DFT results

PbFeRu2 (No. 225); revPBE (remark: doubtful: it includes the strain energy of another functional's geometry); ΔH_f 0.45 eV per atom
HfTa3N4 (P4/mmm); MACE-MPA-0 (machine-learned potential); ΔH_f -1.17 eV per atom
Pb2SnTiO6 (R3m); vdW-DF-C09 (remark: doubtful: it includes the strain energy of another functional's geometry); ΔH_f -2.16 eV per atom
Nb7TaC8 (No. 42); MACE-MPA-0 (machine-learned potential); ΔH_f -0.21 eV per atom
In3Ga2AlSb6 (P3m1), P3m1 order with 25% unlike pairs; DFT (PBEsol); ΔH_f -0.07 eV per atom
KHV2O6 (No. 146); PW91 (remark: doubtful: it includes the strain energy of another functional's geometry); ΔH_f -1.97 eV per atom
NbVO4 (No. 44); TPSS (remark: doubtful: it includes the strain energy of another functional's geometry); ΔH_f -2.35 eV per atom
MoReTe4, sheet; DFT (PBE) (remark: doubtful); ΔH_f -0.02 eV per atom